{"compound": "aniline adsorbed on fluorinated β-Ga2O3(010), with 2.9 terminal F and 8.7 bridging F per nm²", "system": "coverage 0.73 per nm², intact", "method": "r2SCAN+rVV10", "remark": "the surface is metastable, as it has a lower form; a bond of the surface opens", "shortest adsorbate–surface N–Ga distance [Å]": 1.97, "length of the shortest N-H···F H-bond, measured from the adsorbate H atom to the acceptor [Å]": 1.70, "largest change in C-N bond length on adsorption [Å]": 0.074, "largest change in N-H bond length on adsorption [Å]": 0.031, "maximum adsorption-induced C–C bond length change [Å]": -0.012}
{"compound": "NH₂ adsorbed at the bare (110) facet of GaAs", "system": "coverage 0.74 per nm², intact", "method": "r2SCAN+rVV10", "shortest adsorbate–surface N–Ga distance [Å]": 1.84, "largest change in N-H bond length on adsorption [Å]": -0.015}
{"compound": "aniline adsorbed on amorphous InGaZnO4 with 6.9 OH per nm²", "system": "coverage 0.86 per nm², intact", "method": "r2SCAN+rVV10", "remark": "one small patch, and a learned potential made the glass; the surface is metastable, as it has a lower form", "shortest adsorbate–surface N–Ga distance [Å]": 2.27, "length of the shortest N-H···O H-bond, measured from the adsorbate H atom to the acceptor [Å]": 1.98, "largest change in C-N bond length on adsorption [Å]": 0.034, "largest change in N-H bond length on adsorption [Å]": 0.017}